DFT results

ScRhAu2(100) surface (space group P4/mmm, No. 123), terminated by a half-occupied layer of RhAu, with ScAu beneath / r2SCAN / direction-averaged surface stress (tensile positive): 1.1 N/m
chalcopyrite InGaSb2(101) surface, terminated by a half-occupied layer of Sb, with In beneath / r2SCAN+rVV10 / direction-averaged surface stress (tensile positive): 1.2 N/m
Co5PtS8 (space group F-43m), (110) surface, ending in half a plane of S over half a plane of Co, half a plane of S and Co3PtS4 / r2SCAN / direction-averaged surface stress (tensile positive): 0.4 N/m
CsCl-type BaTe(321) surface, BaTe-terminated, with BaTe beneath / r2SCAN+rVV10 / direction-averaged surface stress (tensile positive): 0.7 N/m
LiPd2Tl(001) surface (space group I4/mmm, No. 139), terminated by a half-occupied layer of LiTl, with 2 Pd beneath / r2SCAN / direction-averaged surface stress (tensile positive): 0.9 N/m
B2 IrAl(100) surface, terminated by a half-occupied layer of Al, with Ir beneath / r2SCAN / direction-averaged surface stress (tensile positive): 3.2 N/m
rutile NbO2(100) surface, O-terminated, with Nb beneath / r2SCAN / direction-averaged surface stress (tensile positive): -1.7 N/m
Nd2(C2O4)3·6H2O(1-10) surface (space group P-1, No. 2), H-terminated, with a half-occupied layer of O2H2, H, H, a half-occupied layer of O, H, a half-occupied layer of O, NdOH (out of NdO2H2), O and CO2 beneath / r2SCAN+rVV10 (remark: 4f levels left out) / direction-averaged surface stress (tensile positive): 0.0 N/m
La5Co2(100) surface (space group C2/c, No. 15), La-terminated, with Co beneath / r2SCAN / direction-averaged surface stress (tensile positive): 0.6 N/m
tiemannite (HgSe), (100) surface plane, terminated by a half-occupied layer of Hg, with Se beneath / r2SCAN+rVV10 / direction-averaged surface stress (tensile positive): 0.4 N/m
LaCuNb2O7Br(001) surface (space group P4/mmm, No. 123), terminated by a half-occupied layer of CuBr, with O beneath / r2SCAN / direction-averaged surface stress (tensile positive): 0.4 N/m
YPdSn(001) surface (space group Pnma, No. 62), Y-terminated, with PdSn beneath / r2SCAN / direction-averaged surface stress (tensile positive): 1.2 N/m
HfPd(111) surface (space group Pm-3m, No. 221), terminated by a half-occupied layer of Hf, with Pd beneath / r2SCAN / direction-averaged surface stress (tensile positive): 1.2 N/m
Rh6GaAl5(001) surface (space group Cmmm, No. 65), terminated by a half-occupied layer of GaAl2, with 3 Rh beneath / r2SCAN / direction-averaged surface stress (tensile positive): 2.4 N/m
MnNb4S8(0001) surface (space group P63/mmc, No. 194), terminated by a half-occupied layer of Mn, with 4 S beneath / r2SCAN / direction-averaged surface stress (tensile positive): -0.1 N/m
TiW(100) surface (space group P21/m, No. 11), Ti-terminated, with W, Ti and W beneath / r2SCAN / direction-averaged surface stress (tensile positive): 2.7 N/m
Ba2PdPtIn4(010) surface (space group Amm2, No. 38), Ba2PdPtIn4-terminated, with Ba2PdPtIn4 beneath / r2SCAN / direction-averaged surface stress (tensile positive): 0.7 N/m
SrCaCuSi3(010) surface (space group Fmmm, No. 69), terminated by a half-occupied layer of SrCa, with CuSi3 beneath / r2SCAN / direction-averaged surface stress (tensile positive): -0.2 N/m
PtTi4S8(20-1) surface (space group C2/m, No. 12), terminated by a half-occupied layer of Pt, with 3 S beneath / r2SCAN / direction-averaged surface stress (tensile positive): -1.6 N/m
Zr5Ge4(110) surface (space group P41212, No. 92), Zr5Ge4-terminated, with 2 Ge beneath / r2SCAN / direction-averaged surface stress (tensile positive): 1.3 N/m
Zr2NbZn(001) surface (space group P4/mmm, No. 123), terminated by a half-occupied layer of Zn, with Zr beneath / r2SCAN / direction-averaged surface stress (tensile positive): 0.4 N/m
CaSc3Rh4 (space group R-3m), (0001) surface, ending in half a plane of Ca over Rh / r2SCAN / direction-averaged surface stress (tensile positive): 1.9 N/m
Y2MgGe2(100) surface (space group P4/mbm, No. 127), terminated by a half-occupied layer of Mg, with Ge beneath / r2SCAN / direction-averaged surface stress (tensile positive): 0.7 N/m
ThSi2-type YSi2(103) surface (space group I41/amd, No. 141), Si-terminated, with YSi beneath / r2SCAN / direction-averaged surface stress (tensile positive): 1.2 N/m
L21 ScPd2Al(111) surface, terminated by a half-occupied layer of Al, with Pd beneath / r2SCAN / direction-averaged surface stress (tensile positive): 0.2 N/m
TaNiB2(101) surface (space group Pnma, No. 62), terminated by 2 Ni, with 2 B beneath / r2SCAN / direction-averaged surface stress (tensile positive): 3.4 N/m
SnB2S4 (space group P21/c), (010) surface, ending in S over B / r2SCAN / direction-averaged surface stress (tensile positive): 0.4 N/m
Mg8AgZn2(51-1) surface (space group C2/m, No. 12), Zn-terminated, with 2 Mg beneath / r2SCAN / direction-averaged surface stress (tensile positive): 0.7 N/m
SrCu3O4(100) surface (space group P4/mmm, No. 123), terminated by a half-occupied layer of SrCu, with 2 O beneath / r2SCAN / direction-averaged surface stress (tensile positive): 2.4 N/m
CaCr2Al20(110) surface (space group Fd-3m, No. 227), terminated by a half-occupied layer of CrAl, with 2 Al beneath / r2SCAN / direction-averaged surface stress (tensile positive): 2.1 N/m
ScGa2(001) surface (space group Cmmm, No. 65), terminated by a half-occupied layer of Ga, with Sc2Ga beneath / r2SCAN / direction-averaged surface stress (tensile positive): 0.6 N/m
sphalerite-type CdSe(100) surface, terminated by a half-occupied layer of Cd, with Se beneath / r2SCAN+rVV10 / direction-averaged surface stress (tensile positive): 0.1 N/m